Computed values

With LAK on r2SCAN geometries, we obtain for an In atom (bonded to 6 O; 3.88 Å from the defect) at interstitial H (charge +1; as a hydroxyl; nearest metals Zn at 2.5 Å, Zn at 2.6 Å, Zn at 2.6 Å, In at 2.7 Å and In at 3.2 Å) in underdense amorphous InGaZnO4 of density 5.24 g/cm³ (remark: such values missed their lab check, which had only other elements; a learned potential made the glass; includes a lasting rearrangement of the glass) an indium-115 quadrupolar coupling C_Q of 293 MHz.
With HSE06 on r2SCAN geometries, we obtain for an In atom (with a share of the trapped electrons; neighbours O at 2.08, 2.14 and 2.23 Å; nearest metal In at 2.83 Å; 1.76 Å from the defect) at an O vacancy (charge 0; the missing O was bonded to 3 In; nearest metals In at 1.8 Å, In at 1.9 Å, In at 2.7 Å, Zn at 3.0 Å and Zn at 3.3 Å) in amorphous ternary oxide containing indium and zinc in a mole ratio of 1 to 1 (remark: such values missed their lab check, which had only other elements; a learned potential made the glass; the sign means little, as η is near 1) an indium-115 quadrupolar coupling C_Q of 284 MHz and a quadrupolar asymmetry parameter ηQ of 0.99.
Calculations on an In atom (bonded to 6 O; 3.65 Å from the defect) at an O vacancy (charge 0; the missing O was bonded to 2 In and 1 Ga; nearest metals In at 1.6 Å, In at 1.8 Å, In at 2.7 Å, Ga at 2.8 Å and Ga at 3.4 Å) in amorphous In-Ga-Zn-O (In:Ga:Zn = 2:1:1) with r2SCAN (remark: such values missed their lab check, which had only other elements; a learned potential made the glass) yield an indium-115 quadrupolar coupling C_Q of -233 MHz and a quadrupolar asymmetry parameter ηQ of 0.84.
With LAK on r2SCAN geometries, we obtain for an In atom (neighbours O at 2.06, 2.16, 2.16, 2.18 and 2.28 Å; nearest metal Ga at 3.16 Å; 2.3 Å from the defect) at an O vacancy (charge +2; the missing O was bonded to 2 In, 1 Ga and 1 Zn; nearest metals In at 2.1 Å, In at 2.3 Å, Ga at 2.4 Å, Zn at 2.9 Å and Ga at 3.3 Å) in amorphous In-Ga-Zn-O (In:Ga:Zn = 3:1:2) (remark: such values missed their lab check, which had only other elements; a learned potential made the glass; includes a lasting rearrangement of the glass) an indium-115 quadrupolar coupling C_Q of 402 MHz and a quadrupolar asymmetry parameter ηQ of 0.33.
Calculations on an In atom (with a share of the trapped electrons; neighbours O at 2.10, 2.11 and 2.16 Å; nearest metal Zn at 2.65 Å; 2.86 Å from the defect) at interstitial H (charge -1; as a hydroxyl; nearest metals In at 2.6 Å, In at 2.8 Å, Zn at 2.8 Å, In at 2.9 Å and Zn at 3.0 Å) in amorphous In-Ga-Zn-O (In:Ga:Zn = 4:2:3) with r2SCAN (remark: such values missed their lab check, which had only other elements; a learned potential made the glass; it may ionize in a larger cell; metals trap two of the electrons, and in HSE06 such forms are almost never as stable as charge +1) yield an indium-115 quadrupolar coupling C_Q of -247 MHz and a quadrupolar asymmetry parameter ηQ of 0.57.
With r2SCAN, we obtain for an In atom (bonded to 4 O; to 5 O without the defect; 2.25 Å from the defect) at an O vacancy (charge 0; the missing O was bonded to 3 In; nearest metals In at 1.4 Å, In at 2.1 Å, In at 2.2 Å, In at 3.2 Å and In at 3.6 Å) in amorphous In-Ga-Zn-O (In:Ga:Zn = 10:1:1) (remark: such values missed their lab check, which had only other elements; a learned potential made the glass) an indium-115 quadrupolar coupling C_Q of -280 MHz and a quadrupolar asymmetry parameter ηQ of 0.29.
With LAK on r2SCAN geometries, we obtain for an In atom (bonded to 5 O at 2.10 to 2.29 Å) in amorphous In-Ga-Zn oxide (In:Ga:Zn = 4:1:1) (defect-free, quenched sample 4) (remark: such values missed their lab check, which had only other elements; a learned potential made the glass) an indium-115 quadrupolar coupling C_Q of 220 MHz.
Calculations on an In atom (bonded to 6 O at 2.06 to 2.31 Å) in In2O3 (amorphous) (quenched structure 3, no defects) with r2SCAN (remark: such values missed their lab check, which had only other elements; a learned potential made the glass) yield an indium-115 quadrupolar coupling C_Q of 279 MHz and a quadrupolar asymmetry parameter ηQ of 0.63.